Crystal & Symmetry & System & lab value & Functional & Remark & Semilocal electron affinity [eV] & Semilocal ionisation energy [eV] \\
\hline
rhombohedral CdCl$_2$ (cadmium chloride) & R-3m & (0001) face & - & r²SCAN+rVV10 & - & 4.13 & 8.24 \\
monoclinic BiSe$_2$ (bismuth diselenide) & C2/m & (001) face & - & r²SCAN+rVV10 & - & 4.10 & 4.95 \\
BaSr5V2O8(AsO4)2 & P-1 & (010) surface & - & r2SCAN & about 2.4 eV more on a face of like energy & 0.69 & 4.96 \\
tetragonal Ca1 F6 Sn1 & P4$_2$/m & (102) face & - & r²SCAN+rVV10 & - & 4.59 & 10.31 \\
MgNiIn4Al4F30 & P-1 & (11-1) surface & - & r²SCAN+rVV10 & a learned potential puts a cut that couldn't be used 0.11 J/m² lower & 8.35 & 10.42 \\
monoclinic ordered Cs$_{1.5}$K$_{1.5}$Ba$_2$TaO$_6$ & Cm & (010) face & - & r²SCAN+rVV10 & a learned potential puts a cut that couldn't be used 0.27 J/m² lower & -0.64 & 2.37 \\
orthorhombic WSeS (tungsten sulfoselenide) & Pnnm & (100) face & - & r²SCAN+rVV10 & - & 4.01 & 5.10 \\
β-vanadium pentoxide & - & (100) face & V2O5 (Pmmn): electron affinity = 6.46 eV & r²SCAN+rVV10 & - & 7.25 & 9.05 \\
tetragonal Hf1 Pt3 Sb2 Sc2 Sn1 & P-4m2 & (001) face & - & r²SCAN+rVV10 & - & 3.42 & 4.21 \\
cinnabar mercury telluride & - & (10-10) face & HgTe (F-43m): electron affinity = 5.5 eV, ionisation energy = 5.5 eV (photoelectric threshold) & r²SCAN+rVV10 & - & 4.33 & 4.96 \\
rhombohedral In6 Ir1 O12 & R-3 & (0001) face & - & r²SCAN+rVV10 & - & 5.78 & 6.62 \\
monoclinic Ag1 F12 Ga11 O12 & C2 & (100) face & - & r²SCAN+rVV10 & a learned potential puts a cut that couldn't be used 0.12 J/m² lower & 6.84 & 8.15 \\
W5Re2O22 & Cmc21 & (010) surface & - & r²SCAN+U+rVV10 & the crystal distorts in a learned potential & 6.79 & 8.26 \\
triclinic Mo2 Ni6 O17 Sb2 & P-1 & (001) face & - & r²SCAN+U+rVV10 & - & 6.41 & 8.74 \\
monoclinic Ba4 Be3 N2 O6 Si1 & C2 & (100) face & - & r²SCAN+rVV10 & - & -1.75 & 1.66 \\
Cu2CdSnTeSe3 & Cm & (001) surface & - & r²SCAN+rVV10 & from the mean of two faces 0.3 eV apart & 4.73 & 4.83 \\